Computed values

- TaV2SiC4 in P3m1, +2% biaxial strain in the (10-10) plane: optB88-vdW V/N 12 Å^3/atom